Calculated properties

Compound  Symmetry  Case  Theory  Result
monoclinic NpTlCsSe₃  P2₁/m, no. 11  237Np Mössbauer resonance  r²SCAN+rVV10  isomer shift at Np nuclei (NpAl₂ standard) 0.00 mm/s
monoclinic Sc₆AsP₂S₃  C2/m, no. 12  -  r2SCAN  absorption cross section per unit volume of a small sphere in water from 400 to 700 nm 13 μm²/μm³; absorption cross section per unit volume of a small sphere in water from 700 to 1350 nm 20 μm²/μm³
TiRu3Be8  P3m1  -  r2SCAN  volume 9.7 Å³ per atom
Ti2Ru  Cmcm  -  r2SCAN  lightness (L*) 80; CIELAB a* -1; b* -1; C* 1
Rb2Ac2PaS6  C2/m  -  r²SCAN+rVV10  electron band mass 3.40 m_e
orthorhombic PbSO₃  Pnma, no. 62  -  r2SCAN  average Bader volume of Pb 21.0 Å3; average Bader volume of S 10.8 Å3; average Bader volume of O 14.1 Å3
trigonal Cr₂Ba₃H₁₂  P3̄m1, no. 164  -  r2SCAN  formation energy -0.43 eV/atom
IrBi2  Pnnm  -  r²SCAN+rVV10  average Bader volume of Ir 22.9 Å3; average Bader volume of Bi 26.1 Å3
tetragonal InMgSr₆  I4/mmm, no. 139  -  r2SCAN  DOS at the Fermi level 0.72 per eV per atom
orthorhombic Ir₅Sc₂Si₃  Cmc2₁, no. 36  -  r2SCAN  n(Sc 3d) per atom summed over filled states 1.9; centre of gravity of the occupied Sc 3d states with respect to the Fermi energy -2.71 eV; n(Ir 5d) per atom summed over filled states 8.1; centre of gravity of the occupied Ir 5d states with respect to the Fermi energy -3.49 eV; n(Si 3p) per atom summed over filled states 2.9; centre of gravity of the occupied Si 3p states with respect to the Fermi energy -4.76 eV
cubic RuZrTe  F4̄3m, no. 216  99Ru Mössbauer resonance  r2SCAN  ruthenium isomer shift referenced to metallic ruthenium -0.52 mm/s; nuclear quadrupole coupling constant of ruthenium 0.00 mm/s
C32H22CuF2N6S4  C2/m  -  r²SCAN+rVV10  volume 11.8 Å³ per atom
tetragonal SnCa₄P  P4/mmm, no. 123  -  r2SCAN  average Bader volume of Ca 17.1 Å3; average Bader volume of Sn 66.8 Å3; average Bader volume of P 49.7 Å3
monoclinic U₂PaCs₃Se₆  C2/m, no. 12  -  r²SCAN+rVV10  Pa–Se nearest-neighbor distance 2.92 Å; U–Se nearest-neighbor distance 2.96 Å; Cs–Se nearest-neighbor distance 3.55 Å
rhombohedral CuLuO₂  R3̄m, no. 166  -  HSE06  calculated VBM–CBM gap 3.91 eV
Sr3PtAl3Ge2  P-62m  -  r2SCAN  ε_2 at 0.5 eV excluding the intraband (Drude) term 11; ε_2 at 0.75 eV excluding the intraband (Drude) term 14; ε_2 at 1 eV excluding the intraband (Drude) term 18; ε_2 at 1.25 eV excluding the intraband (Drude) term 24; ε_2 at 1.5 eV excluding the intraband (Drude) term 28; ε_2 at 2 eV excluding the intraband (Drude) term 23